Within hybrid DFT (HSE06), an Ag interstitial (Ag<sub>i</sub>) in GaN (lowest formation energy configuration for each q) (remark: not checked against measurements) is found to have a change in defect formation energy at -1.5% volumetric strain under hydrostatic deformation, charge state +2, Fermi level at the VBM of 384 meV, a change in defect formation energy at +1.5% volumetric strain under hydrostatic deformation, charge state +2, Fermi level at the VBM of -371 meV, a strain-induced shift in formation energy under -2% in-plane biaxial strain on (001), q = +2, E<sub>F</sub> = E<sub>VBM</sub> of 794 meV, a strain-induced shift in formation energy under +2% in-plane biaxial strain on (001), q = +2, E<sub>F</sub> = E<sub>VBM</sub> of -509 meV, a strain-induced shift in formation energy for the lowest-energy defect orientation, uniaxial stress along [100], -1% strain, q = +2, E<sub>F</sub> = E<sub>VBM</sub> of 200 meV and a strain-induced shift in formation energy for the lowest-energy defect orientation, uniaxial stress along [100], +1% strain, q = +2, E<sub>F</sub> = E<sub>VBM</sub> of -67 meV.
Within transition-state theory on optB88-vdW//r2SCAN+rVV10, the reaction CH3SO3* → CH3* + SO2* + O* at a full inhibitor layer of methanesulfonic acid (bound by MeSO3H → CH3SO3* + ½ H2; 6.1 per nm²) on bare W(110) surface (surface cell area 1.48 nm²) (remark: r2SCAN+rVV10 missed its lab check on layers' densities and losses; faster ways of decomposing weren't searched; other bonds change too; the product can fall back, so it assumes a further step that takes 1 s; the products may lie far above their lowest places; with estimated vibrations) is found to have a log10 of the site-normalised net rate (s⁻¹) at 150 °C, parallel reactions not considered of -11.5, a log10 of the site-normalised net rate (s⁻¹) at 250 °C, parallel reactions not considered of -9.3, a log10 of the site-normalised net rate (s⁻¹) at 350 °C, parallel reactions not considered of -7.8 and a log10 of the site-normalised net rate (s⁻¹) at 450 °C, parallel reactions not considered of -6.7.